Computed values

compound, symmetry, method, result
CuLa2Ca, "P4/mmm, tetragonal", DFT (r2SCAN), small-sphere absorption in water over the 400–700 nm range 31 μm²/μm³; small-sphere absorption in water over the 700–1350 nm range 6.2 μm²/μm³
Sr2Bi2CuO6, Cccm, r2SCAN+U+rVV10, density of states at the Fermi energy including spin-orbit interaction 0.09 per eV per atom
Ba2SrB2O6, "R-3m, rhombohedral", hybrid DFT (HSE06), computed band gap 5.21 eV
TaMoN, P4/nmm, DFT (r2SCAN), interband part of Im ε(ω) at a photon energy of 3 eV 16; interband part of Im ε(ω) at a photon energy of 5 eV 16
NbSc2Si2, "P4/mbm, tetragonal", DFT (r2SCAN), average QTAIM charge of Sc 1.50 e; average QTAIM charge of Nb 0.15 e; average QTAIM charge of Si -1.57 e
Nb5Sb4, I4/m, DFT (r2SCAN), V_zz at the Sb nucleus -15.1 ×10²¹ V/m²; Sb-site field-gradient asymmetry parameter 0.15; magnitude of the Sb quadrupole coupling constant 198 MHz; Sb NQR frequency ν_NQR (highest line) 59.1 MHz
PdYLiGe, "F-43m, cubic", r2SCAN shifted to the HSE06 gap, 589 nm absorption coefficient due to k-conserving transitions 41 per μm; limiting efficiency of a 0.5-micrometre-thick solar cell based on the direct absorption spectrum 13.3 %
LaY3Cr4O12, Pm, r2SCAN+U, Pugh ratio (K/G) 1.96; compressional wave velocity 7.51 km/s; shear wave velocity 4.14 km/s; mean acoustic wave velocity 4.62 km/s; T_Debye 614 K; minimum phonon thermal conductivity 1.8 W/mK
LaYO2CN2, "P3m1, trigonal", DFT (r2SCAN), "E_g (r2SCAN, no SOC) 4.26 eV"
Ga3LaCaS7, "P21, monoclinic", DFT (r2SCAN), elastic constant C11 92.8 GPa; elastic constant C12 27.9 GPa; elastic constant C13 28.4 GPa; elastic constant C22 90.1 GPa; elastic constant C23 45.9 GPa; elastic constant C33 89.1 GPa
Fe2MgY2, "P4/mbm, tetragonal", DFT (r2SCAN), interband part of Im ε(ω) at a photon energy of 0.5 eV 58; interband part of Im ε(ω) at a photon energy of 0.75 eV 42; interband part of Im ε(ω) at a photon energy of 1 eV 30; interband part of Im ε(ω) at a photon energy of 1.25 eV 31; interband part of Im ε(ω) at a photon energy of 1.5 eV 28; interband part of Im ε(ω) at a photon energy of 2 eV 17
SnAg3Te2, "C2/m, monoclinic", r2SCAN+rVV10, D(E_F) 0.066 per eV per atom